First-principles data

Within MACE-MPA-0 (machine-learned potential), O(S) in MgCdZn₂S₄ (I4̄2m) (1/20 substitution) is found to have an energy of substitution of -1.15 eV.
Within PBEsol, BaSrNiPtPb₆ (Amm2) is found to have a DOS within ~0.4 eV of EF of 0.427 states/eV per atom, a GH of 13.49 GPa, a Hill-averaged Young's modulus of 37.47 GPa, a Γ-point frequency of the computational cell's topmost phonon branch of 190.1 cm^-1, a mixing enthalpy with respect to Amm2 BaSrPt₂Pb₆ and Amm2 BaSrNi₂Pb₆ of 0.440 meV/atom and a Poisson's ratio (Hill) of 0.388.
Within r²SCAN+D3(BJ), V(Si) (q = 0) in La₂Zn₄Al₃Si (P4̄m2) (40-atom cell, chemical potentials of the pure elements) is found to have a formation enthalpy of 1.21 eV.
Within r²SCAN+D3(BJ), Bi(Sn) in Cd₂Sn₂P₃Sb (C2) (1/8 substitution) is found to have a calculated gap between the highest occupied and lowest unoccupied levels of 0.000 eV.
Within r2SCAN, CrRh₂Te₄ (C2/m) (remark: doubtful: it includes the strain energy of another functional's geometry) is found to have an E_form of -0.40 eV atom⁻¹.
Within r²SCAN+D3(BJ), a sheet of PdF4 (Cmce) (1 layer) is found to have an energy of cleavage of 0.29 J m⁻².
BaPt₂Cu₃ (P6/mmm) was studied in r2SCAN, where its volume per atom equals 17.9 Å³ per atom.
a Ca₃Pd₂Au(110) slab (P4/mmm) (film thickness 7.4 Å) was studied in HSE12, where its DOS within ~0.2 eV of EF equals 0.252 states/eV per atom.
Within PBEsol, Al(Ir) (q = 0) (site 3 of 3) in La₂Ir₄AlSn₃ (P4̄m2) (30-atom cell, chemical potentials of the pure elements) is found to have a formation enthalpy of 0.58 eV.
A (100) film of NbPd (about 9 Å thick (on the ordered crystal's own axes), with V for the outermost Nb) was studied in PBEsol, where its magnetization M equals 0.19 μ_B/atom.
Within HSE06, Hg(Ag) in AgSnBi (F4̄3m) (1/8 substitution) is found to have a DOS within ~0.4 eV of EF of 0.315 states/eV per atom.
an iridium monoboride(100) slab (P4/nmm) (film thickness 12.8 Å) was studied in r2SCAN, where its E_surf equals 2.40 J m⁻².
The (11-20) surface of La2RuAlO6 (R-3) (11.1 Å film) was studied in r2SCAN, where its magnetization M equals 0.10 μ_B/atom.
rock-salt thorium mononitride (Fm3̄m) was studied in PBEsol, where its DOS within ~0.2 eV of EF equals 0.476 states/eV per atom and its mean carrier speed at the Fermi energy equals 7.209 10⁵ m/s.
Sc₂CF₂ MXene (P3̄m1) was studied in r2SCAN, where its bulk modulus equals 70 GPa.
As(Se) (site 2 of 2) in MgZnSe₂ (Pmc2₁) (1/16 substitution) was studied in LDA+U, where its total spin moment ms of the cell equals 0.990 Bohr magnetons and its largest local magnetic moment (spin contribution) equals 0.273 Bohr magnetons.
Within HSE06, S(O) (4-fold site) in perovskite gadolinium nickelate (Pnma) (1/24 substitution) (remark: doubtful) is found to have a total spin moment ms of the cell of 64 Bohr magnetons.
Within r2SCAN, V(Ti) (q = 0) (site 2 of 2) in Hf₃Zr₃Ti₂N₈ (Cm) (48-atom cell, chemical potentials of the pure elements) is found to have a formation enthalpy of 2.19 eV.
Within r2SCAN, Hf₈C₃As₂N₃ (P3̄m1) is found to have an E_form of -1.43 eV atom⁻¹.
A (001) film of Zr3Au2Zn4 (about 14 Å thick ({10-11} on the underlying hexagonal axes), with Mg for the outermost Zn) was studied in HSE06, where its calculated electronic band gap equals 0.00 eV.
Nb(Ta) in Ti₂TaSi₆ (C222) (1/4 substitution) was studied in PBEsol, where its energy of substitution equals -0.17 eV.
Ti(In) (site 1 of 4) in In₄Al₃PAs₆ (R3m) (1/12 substitution) was studied in HSE06, where its calculated gap between the highest occupied and lowest unoccupied levels equals 1.280 eV, its total spin moment ms of the cell equals 1 Bohr magnetons and its largest local magnetic moment (spin contribution) equals 0.871 Bohr magnetons.
Within HISS, a double perovskite Sc₂MnNiO₆(010) slab (film thickness 8.0 Å) (remark: not the ground state) is found to have an electron affinity of 4.40 eV.
Within LDA, the (001) surface of PdIn4 (P4/nbm) (17.4 Å film) (remark: doubtful: it includes the strain energy of another functional's geometry) is found to have an E_surf of 0.59 J m⁻².